With transition-state theory on HSE06-D3(BJ)//r2SCAN+rVV10, we obtain for the reaction O-H* + Hf(NMe2)4 → O-Hf(NMe2)3* + HNMe2 (Hf(NMe2)4 = tetrakis(dimethylamido)hafnium) at a full inhibitor layer of 2,2,6,6-tetramethyl-3,5-heptanedione (enol) (bound by Hthd + OH* → C11H19O2* + H2O; 1.4 per nm²), less one molecule per cell, on amorphous SiO₂ with 4.1 OH/nm² (surface cell area 1.45 nm², p = 10 Pa) (remark: not checked against measurements; one patch of a glass that a learned potential made; other bonds change too; the slab has a lower form; with estimated vibrations) an activation energy from the local Arrhenius slope for gaseous product desorption at 250 °C of 1.71 eV and a log10(k_des/s⁻¹) of the gaseous product at 250 °C of 0.3.
With HSE06 on r2SCAN geometries, we obtain for an O atom (bonded to 1 Ga and 2 Zn; 3.71 Å from the defect) at an O vacancy holding one H (charge -1; as H on metal; the missing O was bonded to 2 Ga and 1 Zn; nearest metals Ga at 1.6 Å, Zn at 1.6 Å, Ga at 1.9 Å, Zn at 3.6 Å and Ga at 3.8 Å) in amorphous InGaZnO4 (remark: such values missed their lab check; a learned potential made the glass; metals trap two of the electrons, and in HSE06 such forms are almost never as stable as charge +1; includes a lasting rearrangement of the glass) a ¹⁷O quadrupole coupling constant (C_Q) of 6.36 MHz.
With transition-state theory on HSE06-D3(BJ)//r2SCAN+rVV10, we obtain for the reaction [C6H6N]* + Mo(PhEt)2 → [C6H6N]Mo(PhEt)* + PhEt (Mo(PhEt)2 = bis(ethylbenzene)molybdenum) at a full inhibitor layer of aniline (bound by aniline + OH* → C6H6N* + H2O; 4.5 per nm²) on amorphous Al₂O₃ with 7.2 OH/nm² (surface cell area 1.11 nm², p = 10 Pa) (remark: not checked against measurements; from a constrained structure, not a true saddle; one patch of a glass that a learned potential made; the slab has a lower form; with estimated vibrations) a lg(k_rev/s⁻¹), T = 250 °C of -7.9 and a log10 of the reaction probability per impingement at T = 250 °C of -42.5.
Calculations on the etch step (*Si)2(*SiH)SiBr + H2O(g) → (*Si)2SiBr(OH) + *SiH2 (H2O breaking the Si-Si dimer bond) on Si(100)(2×1) with two H atoms per dimer (one on each Si) (1.18 nm² surface cell) with r2SCAN+rVV10 yield a Δμ_z per cell (TS − initial surface, z pointing out of the surface) of 0.39 e Å, a Hirshfeld partial charge on the reacting oxygen in the transition state of -0.15 e, a Hirshfeld partial charge on the reacting hydrogen in the transition state of 0.09 e and an out-of-plane dipole change per cell with the reaction products still adsorbed (relative to the surface before reaction, positive outwards) of 0.16 e Å.
Calculations on the surface reaction CHCHCHCHCH(ads) + O(ads) → CHCHCHCHC(ads) + OH(ads) on Ru(10-11) with harmonic transition-state theory on r2SCAN+rVV10//rev-vdW-DF2 (remark: the same calculation in rev-vdW-DF2 missed its lab check on barriers) yield a log10 of the forward rate constant in site⁻¹ s⁻¹ at 200 °C and unit coverages of -0.8, a log10 of the forward rate constant in site⁻¹ s⁻¹ at 300 °C and unit coverages of 1.6, a log10 of the forward rate constant in site⁻¹ s⁻¹ at 400 °C and unit coverages of 3.4 and a log10(k_rev/s⁻¹) at 300 °C, per site at unit coverages of 0.3.
Calculations on the reaction Hf-O + H2 → Hf-H + H-O of one molecule with one Hf-O bond in amorphous-phase HfO₂ (for one 1.92 Å Hf–O bond chosen for its low-energy transition state, attacked Hf coordinated by 7 O, leaving O by 2 Hf, Hf–O–Hf angle 113°) with PBE0-D3(BJ) on r2SCAN+rVV10 geometries (remark: a learned potential made the glass; the attacked bond doesn't fully break) yield a computed Γ-point electronic gap of the cell in the reaction's final state of 6.22 eV.
Calculations on an inhibitor layer of trimethoxy(propyl)silane (bound by Si(nPr)(OMe)3 → SiC5H13O2* + CH2O* + ½ H2) on bare (110) face of molybdenum (1.54 nm² supercell) with rev-vdW-DF2//r2SCAN+rVV10 (remark: r2SCAN+rVV10 missed its lab check on layers' densities and losses; its electronic state is in doubt; the first product reacted further) yield a reaction energy per molecule for raising the grafting density from 2 to 2.6 nm⁻² of 1.06 eV.